GeNNi$_2$Sr in Cmcm, orthorhombic
functional: r2SCAN
Ni quadrupolar coupling magnitude: 6.55 MHz
highest-frequency Ni NQR line: 3.39 MHz
Ge-site V$_{zz}$: 5.77 ×10²¹ V/m²
Ge quadrupolar asymmetry parameter η$_Q$: 0.01
Ge quadrupolar coupling magnitude: 27.3 MHz
highest-frequency Ge NQR line: 4.56 MHz